Computed values

Crystal & Symmetry & Functional & Density of states within about 0.2 eV of the Fermi energy [states/eV per atom] & ⟨vF⟩ [10⁵ m/s] \\
\hline
D022 TiAl3 & I4/mmm & PBE+SOC & 0.448 & 4.547 \\